First-principles data

Calculations on dissociative electron attachment to gas-phase InCl2(NC4H8) producing InCl2⁻ and NC4H8 (ligand: pyrrolidino) with r2SCAN-D4//ωB97X-D3(BJ) (remark: not checked against measurements) yield a thermochemical threshold at 0 K of -1.18 eV.

With B2GP-PLYP-D3(BJ)//ωB97X-D3(BJ), we obtain for the gas-phase dissociative ionization e⁻ + TiCl4(CO) → TiCl3(CO)⁺ + Cl + 2 e⁻ (remark: not checked against measurements) a thermochemical threshold at 0 K of 11.35 eV.

Calculations on the gas-phase electron-impact dissociative ionization e + NiFCl → NiCl⁺ + F + 2e with PBE0-D3(BJ)//ωB97X-D3(BJ) (remark: not checked against measurements) yield a thermochemical threshold at 0 K of 13.73 eV.

Calculations on the gas-phase dissociative ionization e⁻ + Ni(CO)2(PF3) → Ni(CO)(PF3) + CO⁺ + 2 e⁻ with ωB97M-V//ωB97X-D3(BJ) (remark: not checked against measurements) yield a thermochemical threshold at 0 K of 15.63 eV.